Calculated properties

Sc-Zr-Au compound Sc2ZrAu2 (P4/mbm) / r²SCAN / ρλ along the worst axis 23.4 ×10⁻¹⁶ Ω m²
Zr-Ga-Sn compound Zr6GaSn2 (P-62m) / r²SCAN / ρλ along the worst axis 41.0 ×10⁻¹⁶ Ω m²
Y-Mg-Zn-Ga compound Y2MgZn4Ga3 (P-4m2) / r²SCAN / ρλ along the worst axis 22.2 ×10⁻¹⁶ Ω m²
Sr-Ni-Ir compound Sr2Ni2Ir (C2/c) / r²SCAN / ρλ along the worst axis 35.9 ×10⁻¹⁶ Ω m²
La4AsPSe2 (P2/m) / r2SCAN+rVV10 / ρλ along the worst axis 22.9 ×10⁻¹⁶ Ω m²
NiCo2Se6 (C2/m) / r2SCAN+rVV10 / ρλ along the worst axis 56.1 ×10⁻¹⁶ Ω m²
Hf-Pt-Zn compound Hf2Pt4Zn3 (C2/m) / r²SCAN / ρλ along the worst axis 37.7 ×10⁻¹⁶ Ω m²
Mg-Ga compound Mg15Ga (P-6m2) / r²SCAN / ρλ along the worst axis 14.1 ×10⁻¹⁶ Ω m²
molybdenum chromium carbide (Mo2Cr3C2) (C2/m) / r²SCAN / ρλ along the worst axis 16.6 ×10⁻¹⁶ Ω m² / transport spin polarisation 10 %
Ca-Y-Rh compound CaY2Rh9 (R-3m) / r²SCAN / ρλ along the worst axis 15.0 ×10⁻¹⁶ Ω m²
V5Cr6Al (Immm) / r²SCAN / ρλ along the worst axis 17.8 ×10⁻¹⁶ Ω m² / transport spin polarisation -11 %
Y-Co-Al compound YCoAl4 (Pmma) / r²SCAN / ρλ along the worst axis 42.9 ×10⁻¹⁶ Ω m²